Computed values

Cs4N3Cl3 in Cm
functional: PBEsol
remark: doubtful
CBM effective mass: 2.60 mₑ

SiO$_2$ in P6$_3$22, (0001) plane strained biaxially by +2.4%, remaining dimensions unchanged
functional: PBEsol
CBM effective mass: 0.58 mₑ
observed: SiO2 (amorphous): electron mass = 0.5 m_e (film, tunnelling effective mass, thermally grown thin oxide, Fowler-Nordheim tunnelling)

MgBiSbSe4 in C2/m, -1% uniaxial strain along [100]
functional: PBE
remark: doubtful: the differences between the cells may be largely numerical noise or rounding
CBM effective mass: 0.28 mₑ

Pb$_3$GeSSe$_2$Te, 2D form
functional: LDA (VWN)
remark: doubtful
CBM effective mass: 0.14 mₑ

3C-GeC, -2.25% biaxial strain parallel to (110)
functional: LDA
CBM effective mass: 0.32 mₑ

Al$_3$PAs$_2$ in Cc
functional: PBE+D3
remark: doubtful
CBM effective mass: 0.32 mₑ

Tl$_3$TaSe$_4$ in I-43m
functional: PBE
CBM effective mass: 1.01 mₑ

Re$_2$S$_4$Cl$_5$ in P1
functional: r2SCAN+rVV10
remark: doubtful
CBM effective mass: 2.82 mₑ

AgAlO2 in P63/mmc, +1.5% biaxial strain in the (0001) plane
functional: r²SCAN
CBM effective mass: 0.53 mₑ

Hf3ZrO8 in Amm2, -1.6% uniaxial strain along [100]
functional: PBE
CBM effective mass: 0.87 mₑ

Na$_6$PbWO$_8$ in P2
functional: PBEsol
CBM effective mass: 0.63 mₑ

Ag$_2$YInSe$_4$ in I-4
functional: revPBE
CBM effective mass: 0.22 mₑ

TlSe-type KInS2 in I4/mcm, on the lattice of TlInS2
functional: r²SCAN
CBM effective mass: 0.31 mₑ

Be$_4$I$_5$Br$_3$ in P1
functional: r2SCAN+rVV10
CBM effective mass: 0.84 mₑ

HfSn$_3$S$_8$ in C2/m, (100) plane strained biaxially by +1.5%, remaining dimensions unchanged
functional: PBE+D3(BJ)
CBM effective mass: 0.48 mₑ

Ge$_2$SeTe in Cm, (010) plane strained biaxially by +2%, remaining dimensions unchanged
functional: r²SCAN
CBM effective mass: 0.25 mₑ

WMoSe$_3$Te, 2D form
functional: RPBE
CBM effective mass: 0.49 mₑ

LaYGa$_2$O$_6$ in I-42m
functional: PBEsol
CBM effective mass: 0.78 mₑ

SnGeSi$_2$O$_8$ in Cmm2
functional: PBE
CBM effective mass: 0.29 mₑ

Rb$_2$PbGeO$_4$ in C2, same cell size and shape as Cs$_2$PbGeO$_4$
functional: PBEsol
remark: doubtful
CBM effective mass: 1.74 mₑ

ScIn2YN4 in P3m1
functional: PBEsol
CBM effective mass: 0.15 mₑ

Pb$_2$OF$_2$ in C2/m, same cell size and shape as Sn$_2$OF$_2$
functional: r²SCAN
CBM effective mass: 0.53 mₑ

rock-salt RbBr in Fm-3m, at 2 GPa
functional: PBE+SOC
CBM effective mass: 0.36 mₑ

TiSiO$_4$ in I4$_1$md, +0.75% biaxial strain parallel to (100)
functional: PBE
CBM effective mass: 2.05 mₑ